First-principles data

We ran r2SCAN on a Be atom occupying a Ga lattice site in indium gallium zinc oxide [#160] (ordered model, charge -1) and found that its Be off-centering distance d_off is 0.40 Å.